First-principles data

a-Al₂O₃ (7.2 OH/nm²), surface O atom (bonded to H and 2 Al; donating an H bond to O; 2.5 Å below the adsorbate-free surface's top heavy atom) beside intact adsorbed GeCl4, coverage 0.90 per nm² by r2SCAN ΔSCF on r2SCAN+rVV10 geometries (remark: its lab check passed, but had no case like this; one small patch, and a learned potential made the glass; the surface is metastable, as it has a lower form; a bond of the surface opens) → O 1s core-level binding energy (CLBE, from the surface's pre-adsorption vacuum level, aligned to one measured peak) 537.64 eV, O 1s CLS relative to the substrate component 1.61 eV, initial-state part of BE(O 1s) − BE(substrate O 1s) 1.21 eV, relaxation contribution to the O 1s chemical shift with respect to the substrate peak 0.40 eV
amorphous InGaZnO4 with 6.9 OH per nm², O atom (in CO2; bonded to C, and to 2 Zn of the surface) of reacted CO2 (turned into CHO3 (with OH from the slab, on In and Zn)), coverage 0.86 per nm² by PBEsol ΔSCF on r2SCAN+rVV10 geometries (remark: its lab check passed, but had no case like this; one small patch, and a learned potential made the glass; the surface is metastable, as it has a lower form; other products may be lower) → O 1s core-level binding energy (CLBE, from the surface's pre-adsorption vacuum level, aligned to one measured peak) 537.04 eV, O 1s CLS relative to the substrate component 2.40 eV
α-cristobalite SiO2(101) with 4.9 single silanols per nm², surface O atom (bonded to H and Si, and to In of the adsorbate; donating an H bond to O; level with the adsorbate-free surface's top heavy atom) beside intact adsorbed InEt3, coverage 0.61 per nm² by PBEsol ΔSCF on r2SCAN+rVV10 geometries (remark: its lab check passed, but had no case like this) → O 1s core-level binding energy (CLBE, from the surface's pre-adsorption vacuum level, aligned to one measured peak) 538.55 eV, O 1s CLS relative to the substrate component 0.61 eV
clean NiAl(110) surface, O atom (bonded to C; O-C 1.14 Å; one of 2 alike) of intact adsorbed Ni(CO)4, coverage 1.08 per nm² by PBEsol ΔSCF on r2SCAN+rVV10 geometries (remark: its lab check passed, but had no case like this; partly dissociated, with a bond stretched by over 18%; at best metastable, as a reacted form is lower) → O 1s core-level binding energy relative to E_F (calibrated against one experimental peak) 533.10 eV
hydroxylated monoclinic HfO2(-111), with 2.3 terminal OH and 2.3 bridging OH per nm², O atom (bonded to H and C, and to Hf of the surface; donating an H bond to O) of intact adsorbed iPrOH, coverage 0.76 per nm² by PBEsol ΔSCF on r2SCAN+rVV10 geometries (remark: its lab check passed, but had no case like this) → O 1s core-level binding energy (CLBE, from the surface's pre-adsorption vacuum level, aligned to one measured peak) 537.63 eV, O 1s CLS relative to the substrate component 2.29 eV
Si(100)-(2×1) with two H atoms per dimer, one at each end, O atom (in O2S; bonded to S, and to Si of the surface) of reacted SO2 (inserted into a surface Si-Si bond), coverage 0.85 per nm² by HSE06 ΔSCF on r2SCAN+rVV10 geometries (remark: its lab check passed, but had no case like this; other products may be lower) → O 1s core-level binding energy (CLBE, from the surface's pre-adsorption vacuum level, aligned to one measured peak) 536.22 eV
Ir(111), with a quarter layer of O in fcc hollows (2×2), surface O atom (bonded to H and 2 Ir; donating an H bond to F; 0.4 Å above the adsorbate-free surface's top heavy atom) beside reacted HF (split into F (on Ir) and H (on O)), coverage 0.98 per nm² by PBEsol ΔSCF on r2SCAN+rVV10 geometries (remark: its lab check passed, but had no case like this; other products may be lower) → O 1s core-level binding energy relative to E_F (calibrated against one experimental peak) 530.52 eV
uncovered (111) face of CoSi₂ with a terminal silicon–cobalt–silicon trilayer, O atom (bonded to C, and to Si of the surface; accepting an H bond from O) of intact adsorbed hexafluoroacetylacetone (enol), coverage 0.91 per nm² by RPBE ΔSCF on r2SCAN+rVV10 geometries (remark: its lab check passed, but had no case like this) → O 1s core-level binding energy relative to E_F (calibrated against one experimental peak) 531.42 eV
SiO2 on diamond(111), mean line of the regular O atoms inside the amorphous SiO2 in a stack by r2SCAN ΔSCF on HSE06 geometries (remark: one small model of the interface) → core-level O 1s binding energy (from the valence band maximum of diamond, calibrated to one measured line) 532.63 eV
Mo(110)–amorphous Al₂O₃–Mo(110) junction with O added at an areal density of 6.2 nm⁻², O atom (bonded to 3 Al at 1.95 to 2.02 Å and 2 Mo at 2.41 to 2.50 Å; 2.7 Å from the defect's centre; 2.2 Å into the amorphous Al2O3 from the electrode's outer plane) at an O vacancy (1.2 Å outside the electrode's outer plane) in a stack by r2SCAN ΔSCF (remark: atoms' shifts narrowly missed their lab check; one small model of the interface; the stack has a lower, rebuilt form; the oxide's binding energies are probably too high) → O 1s core-level binding energy referenced to E_F and calibrated against one experimental peak 530.57 eV
hydroxylated (0001) surface of wurtzite ZnO with 5.6 bridging OH groups per nm², surface O atom (bonded to H and Zn, and to Zn of the adsorbate; donating an H bond to O; 0.5 Å above the adsorbate-free surface's top heavy atom) beside the adsorbed product of the step O-ZnEt* + H2O → O-Zn(OH)* + C2H6 (earlier: ZnEt2 binds at O-H and loses Et as C2H6), coverage 0.92 per nm² by PBEsol ΔSCF on r2SCAN+rVV10 geometries (remark: its lab check passed, but had no case like this; the slab has an unscreened polarization field; the slab's own field lowers the top's lines by roughly 0.2 eV against the substrate's; the product may have lower forms) → O 1s core-level binding energy (CLBE, from the surface's pre-adsorption vacuum level, aligned to one measured peak) 534.23 eV, O 1s CLS relative to the substrate component 0.70 eV
amorphous Si3N4 with 4.3 NH2 and 4.3 NH per nm², O atom (in C6O6W; bonded to C; 3.0 Å above the adsorbate-free surface's top heavy atom; one of 4 alike) of reacted W(CO)6 (inserted into a surface Si-N bond), coverage 0.86 per nm² by HSE06 ΔSCF on r2SCAN+rVV10 geometries (remark: its lab check passed, but had no case like this; one small patch, and a learned potential made the glass; the surface is metastable, as it has a lower form; other products may be lower) → O 1s core-level binding energy (CLBE, from the surface's pre-adsorption vacuum level, aligned to one measured peak) 536.92 eV
clean c-TaN(100) with a distorted structure, O atom (bonded to C; one of 2 alike) of intact adsorbed Mo(CO)6, coverage 0.65 per nm² by r2SCAN ΔSCF on r2SCAN+rVV10 geometries (remark: its lab check passed, but had no case like this; the thin slab distorts; the surface is metastable, as it has a lower form; the slab is probably too thin, so it may be 0.4 eV off; a charge-transfer final state, so the main line may lie higher) → O 1s core-level binding energy relative to E_F (calibrated against one experimental peak) 532.92 eV
hydroxylated h-La₂O₃(0001) with 10.0 OH nm⁻², surface O atom (bonded to H and 2 La, and to Hf of the adsorbate; level with the adsorbate-free surface's top heavy atom) beside the adsorbed product of the step O-H* + O-Hf(NMe2)3* → (O)2Hf(NMe2)2* + HNMe2 (earlier: Hf(NMe2)4 binds at O-H and loses NMe2 as HNMe2), coverage 0.83 per nm² by r2SCAN ΔSCF on r2SCAN+rVV10 geometries (remark: its lab check passed, but had no case like this; one of several forms of this termination; the surface is metastable, as it has a lower form; the product may have lower forms; a little less sure, as it converged slowly) → O 1s core-level binding energy (CLBE, from the surface's pre-adsorption vacuum level, aligned to one measured peak) 534.87 eV
Mo(110), with half a layer of O in threefold hollows (2×1), surface O atom (bonded to 3 Mo, and to In of the adsorbate; level with the adsorbate-free surface's top heavy atom) beside intact adsorbed InMe3, coverage 0.89 per nm² by PBEsol ΔSCF on r2SCAN+rVV10 geometries (remark: its lab check passed, but had no case like this; at best metastable, as a reacted form is lower) → O 1s core-level binding energy relative to E_F (calibrated against one experimental peak) 530.64 eV
bare Rh(111) surface, O atom (in C5O5W; bonded to C and W) of the adsorbed product of the step W(CO)5* → W(CO)4* + CO* (earlier: W(CO)6 dissociates at its bond to CO), coverage 1.01 per nm² by PBEsol ΔSCF on r2SCAN+rVV10 geometries (remark: its lab check passed, but had no case like this; the product may have lower forms) → O 1s core-level binding energy relative to E_F (calibrated against one experimental peak) 530.96 eV
monoclinic HfO2(010) between Mo(110) electrodes with 5.6 more O per nm², O atom (bonded to 4 Hf at 2.12 to 2.31 Å; 4.3 Å into the monoclinic HfO2(010) from the electrode's outer plane) in a stack by PBEsol ΔSCF on r2SCAN geometries (remark: atoms' shifts narrowly missed their lab check; one small model of the interface; the oxide's binding energies are probably too high) → O 1s core-level binding energy referenced to E_F and calibrated against one experimental peak 531.49 eV
Ru(0001) with a quarter monolayer of atomic oxygen adsorbed at hcp hollows in a (2×2) arrangement, surface O atom (bonded to 3 Ru, and to Pt of the adsorbate; 0.1 Å above the adsorbate-free surface's top heavy atom) beside intact adsorbed Pt(MeCp)Me3, coverage 0.99 per nm² by r2SCAN ΔSCF on r2SCAN+rVV10 geometries (remark: its lab check passed, but had no case like this; partly dissociated, with a bond stretched by over 18%) → O 1s core-level binding energy relative to E_F (calibrated against one experimental peak) 530.36 eV